Calculated properties

When the cesium platinum carbide Cs2PtC2 (P-3m1, no. 164) is calculated with r²SCAN, the 1D u_rms(Cs) at 298 K is 0.175 Å, the 1D u_rms(Pt) at 298 K is 0.129 Å and the 1D u_rms(C) at 298 K is 0.134 Å. We ran r²SCAN+rVV10 on BaGa2Te2Se2 (Cccm, no. 66) and found that its 1D u_rms(Ba) at 298 K is 0.130 Å, its 1D u_rms(Ga) at 298 K is 0.118 Å, its 1D u_rms(Te) at 298 K is 0.121 Å and its 1D u_rms(Se) at 298 K is 0.120 Å. We ran r²SCAN on the magnesium cadmium zinc oxide Mg14CdZnO16 (Pmmm, no. 47) and found that its 1D u_rms(Mg) at 298 K is 0.066 Å, its 1D u_rms(Cd) at 298 K is 0.059 Å, its 1D u_rms(Zn) at 298 K is 0.068 Å and its 1D u_rms(O) at 298 K is 0.066 Å. We ran r²SCAN+rVV10 on AgVP2Se6 (P1, no. 1) and found that its 1D u_rms(Ag) at 298 K is 0.200 Å, its 1D u_rms(V) at 298 K is 0.102 Å, its 1D u_rms(P) at 298 K is 0.101 Å and its 1D u_rms(Se) at 298 K is 0.115 Å. When the silver copper oxide Ag2Cu2O3 (I41/amd, no. 141) is calculated with r²SCAN, the 1D u_rms(Ag) at 298 K is 0.134 Å, the 1D u_rms(Cu) at 298 K is 0.096 Å and the 1D u_rms(O) at 298 K is 0.109 Å. We ran r²SCAN on Ca4AsNSe (I4mm, no. 107) and found that its 1D u_rms(Ca) at 298 K is 0.114 Å, its 1D u_rms(As) at 298 K is 0.094 Å, its 1D u_rms(N) at 298 K is 0.084 Å and its 1D u_rms(Se) at 298 K is 0.106 Å. When CaRh2Sn intermetallic (Fm-3m, no. 225) is calculated with r²SCAN, the 1D u_rms(Ca) at 298 K is 0.075 Å, the 1D u_rms(Rh) at 298 K is 0.078 Å and the 1D u_rms(Sn) at 298 K is 0.071 Å. We ran r²SCAN+U on the barium indium chromium fluoride BaInCrF6 (P3m1, no. 156) and found that its 1D u_rms(Ba) at 298 K is 0.115 Å, its 1D u_rms(In) at 298 K is 0.145 Å, its 1D u_rms(Cr) at 298 K is 0.094 Å and its 1D u_rms(F) at 298 K is 0.136 Å.